formula & case & method & remark & result \\
\hline
gaseous NbH2⁺ & quintet, rearranged, cation of: niobium dihydride & ωB97X-D3(BJ) & - & harmonic wavenumber (mode 1 of 3 in ascending order) 802 cm-1; harmonic wavenumber (mode 2 of 3 in ascending order) 1186 cm-1; harmonic wavenumber (mode 3 of 3 in ascending order) 3799 cm-1 \\
wurtzite Al₀.₇₅Sc₀.₂₅N with 4.17% Zn and 4.17% Zr on the cation sublattice & zero stress, one Al₃₂Sc₁₂Zr₂Zn₂N₄₈ special quasirandom structure (SQS) & DFT (LDA) & not checked against measurements & lattice constant a 3.232 Å; lattice constant c 4.948 Å \\
clean β-Ga₂O₃(010) & ligand transfer O* + NbF5 → O-NbF4* + F*, which hands F to a top Ga atom (originally bonded to 3 O), periodic surface cell, 1.37 nm² in area & r²SCAN+rVV10 & the surface is metastable, as it has a lower form & zero-point correction to the reaction energy (from the separated reactants to the product) 0.04 eV \\
alpha-silicon nitride & iridium replacing silicon (Ir_Si), at the 6c position, 4 × N at ⟨d⟩ = 1.74 Å & DFT-HSE06 & - & distance from the Ir atom to its nearest neighbour, N (charge +1) 1.83 Å; displacement of the Ir atom from the lattice site (charge +1) 0.34 Å; distance from the Ir atom to its nearest neighbour, N (charge 0) 1.86 Å; displacement of the Ir atom from the lattice site (charge 0) 0.36 Å; distance from the Ir atom to its nearest neighbour, N (charge -1) 1.87 Å; displacement of the Ir atom from the lattice site (charge -1) 0.42 Å \\
an isolated pair of neutral Li and F atoms & lowest electronic state found, head-on collision, by centre-of-mass energy & scalar-relativistic PBE0 & not checked against measurements & distance of closest approach (at 1 eV) 1.027 Å; distance of closest approach (at 3 eV) 0.984 Å; distance of closest approach (at 10 eV) 0.880 Å; distance of closest approach (at 30 eV) 0.717 Å; distance of closest approach (at 100 eV) 0.4592 Å; distance of closest approach (at 300 eV) 0.2936 Å \\
bare α-Al2O3(0001) & Cl atom (bonded to Al of the surface) of reacted Si2Cl6 (split into Cl5Si2 (on Al and O) and Cl (on Al)), coverage 0.73 per nm² & PBEsol ΔSCF on r²SCAN+rVV10 geometries & not checked against measurements; other products may be lower & core-level Cl 2p3/2 binding-energy shift (relative to Cl bonded to Si in gaseous Si2Cl6) -2.74 eV \\
aqueous protolytic equilibrium [Ni(C₃H₄N₂)(H₂O)₅]²⁺ ⇄ [Ni(C₃H₄N₂)(OH)(H₂O)₄]⁺ + H⁺ & ligand, in any protonation state: imidazole & ωB97M-V/SMD//B3LYP-D4 with 12 explicit outer waters & this method missed its lab check; the method's mean absolute error on like measurements is 1.6 log units & pKa at 25 °C 8.3; standard Gibbs energy of reaction at 25 °C 47.6 kJ/mol \\
H₂(ads) on Si-terminated WSi₂(112), tetragonal phase & - & optB88-vdW//rev-vdW-DF2 & the same calculation in rev-vdW-DF2 missed its lab check & adsorption energy (negative if bound) -0.08 eV \\
aqueous half-reaction [PtCl2(OH)2(H2O)2] + 2 H⁺ + 2 e⁻ ⇌ [PtCl2(H2O)2] + 2 H2O & - & r²SCAN-D4/SMD//B3LYP-D4 with 12 explicit outer waters & the method's mean absolute error on like measurements is 0.30 V & standard reduction potential vs SHE 0.83 V \\
coherent epitaxial Os film on Ni(110) & - & DFT-PBEsol & the same calculation in r2SCAN+rVV10 missed its lab check on wetting; the program warned about an electronic state & energy per atom to add monolayer 1 from the unstrained bulk metal (negative if it wets) 1.13 eV; energy per atom to add monolayer 3 from the unstrained bulk metal 1.04 eV; change in surface energy from the first monolayer, against the bulk metal 2.13 J/m²; binding energy per atom of the first monolayer against free atoms (positive if bound) 8.33 eV; energy per atom to bury the first monolayer under the substrate's top layer -0.70 eV \\
clean Cu(111) & Cl atom (in Cl4Mo; bonded to Mo, and to 2 Cu of the surface; one of 2 alike) of the adsorbed product of the step MoCl5 → MoCl4* + Cl*, adsorption density 1.14 nm⁻² & PBEsol ΔSCF on r²SCAN+rVV10 geometries & its lab check passed, but had no case like this; the product may have lower forms & core-level Cl 2p3/2 binding energy (from the Fermi level, calibrated to one measured line) 198.54 eV \\
a-InZnO (In:Zn = 1:1) & O atom (bonded to 1 In and 3 Zn; 3.92 Å from the defect) at interstitial H (charge +1; as a hydroxyl; nearest metals In at 2.3 Å, Zn at 2.5 Å, In at 2.6 Å, In at 2.6 Å and In at 2.9 Å) & DFT-r2SCAN & not checked against measurements; a learned potential made the glass; without the cell's charged background, about 0.2 eV higher per unit of positive charge; with the core hole its sign may differ & initial-state O 1s binding-energy shift (relative to its element's mean in the defect-free film) 0.44 eV; initial-state O 1s binding-energy shift (relative to the same atom without the defect) 0.20 eV \\
polar orthorhombic (Pca21) ZrO2 with La on 6.25% of the cation sites and compensating vacancies on 1.56% of the O sites & (111) film at -1% biaxial strain, one quasi-random Zr30La2O63 cell, single domain, axis 1 the long one and 3 along the polarization as counted from fluorite & DFT (LDA) & not checked against measurements & elastic constant C44 83 GPa; elastic constant C55 83 GPa; elastic constant C66 114 GPa \\
H(ads) on Mo(321) predosed with H to 7.8 atoms per nm² & slab area 1.67 × 10⁻¹⁴ cm² per cell & optB88-vdW//rev-vdW-DF2 & the same calculation in rev-vdW-DF2 missed its lab check on clean surfaces; the clean surface's cell may differ in width & change in adsorption energy from the clean surface (positive if weaker) 0.10 eV \\
alpha-quartz silica & rhenium replacing silicon (Re_Si), spin magnetic moments of 4 and 3 μB in charge states -1 and -2, respectively, metastable in charge state -1 & DFT-r2SCAN & a lower electronic state was found; one vibration describes it poorly; from an extrapolated curve; such barriers missed their lab check, and real ones can be far lower & Marcus capture barrier (electron capture at charge -1) 0.16 eV; Marcus capture barrier (hole capture at charge -2) 0.56 eV \\
gaseous WSCl & name: chlorosulfidotungsten & B2GP-PLYP-D3(BJ)//ωB97X-D3(BJ) & not checked against measurements; spin-contaminated & vertical ionization energy 9.00 eV; adiabatic ionization energy 8.15 eV \\